Simulation summary

Calculations on interstitial W in monoclinic HfO2 (P21/c) (charge +4) with r2SCAN meta-GGA (remark: such values missed their lab check; the ground state's spin is unsure) yield an O 1s BE(defective) − BE(pristine), initial state only, single atom, 4th highest value of 4 kinds of site at 2.0 Å from the defect centre of 1.57 eV, an initial-state O 1s core-level binding energy shift relative to pristine bulk for an atom 2.0 Å from the defect center (3rd highest value among 4 inequivalent site types at that distance) of 1.72 eV, an O 1s BE shift vs. defect-free bulk in the initial-state approximation (single atom 2.0 Å from the defect centre, 2nd highest in value of 4 environments at this distance) of 2.00 eV, an oxygen 1s initial-state core-level shift (CLS) in binding energy with respect to the pristine crystal, for the one atom with the highest value among 4 inequivalent types 2.0 Å from the center of the defect of 2.23 eV, an initial-state shift in O 1s core-electron binding energy (ΔCEBE) from its perfect-crystal value, for a single atom 2.1 Å from the defect center of 1.79 eV and an initial-state shift in O 1s core-electron binding energy (ΔCEBE) from its perfect-crystal value, for a single atom 2.2 Å from the defect center of 1.43 eV. Calculations on C on O's site next to Ti on Zr's site in monoclinic ZrO2 (P21/c) (charge +2, on the O site with 3 Zr at 2.05 to 2.16 Å) with r2SCAN meta-GGA (remark: such values missed their lab check) yield an initial-state shift in O 1s core-electron binding energy (ΔCEBE) from its perfect-crystal value, for a single atom 1.7 Å from the defect center of 1.75 eV, an initial-state shift in O 1s core-electron binding energy (ΔCEBE) from its perfect-crystal value, for a single atom 1.8 Å from the defect center of 1.77 eV, an initial-state shift in O 1s core-electron binding energy (ΔCEBE) from its perfect-crystal value, for a single atom 2.3 Å from the defect center of 0.69 eV, an initial-state shift in O 1s core-electron binding energy (ΔCEBE) from its perfect-crystal value, for a single atom 2.6 Å from the defect center of 0.53 eV, an initial-state shift in O 1s core-electron binding energy (ΔCEBE) from its perfect-crystal value, for a single atom 2.9 Å from the defect center of 0.50 eV and an initial-state shift in O 1s core-electron binding energy (ΔCEBE) from its perfect-crystal value, for a single atom 3.1 Å from the defect center of 0.33 eV. Calculations on the C-F pair (CO–FO) in alpha-Al2O3 (R-3c, rhombohedral) (defect charge of -3) with r2SCAN meta-GGA (remark: such values missed their lab check) yield an initial-state shift in O 1s core-electron binding energy (ΔCEBE) from its perfect-crystal value, for a single atom 3.5 Å from the defect center of -2.13 eV.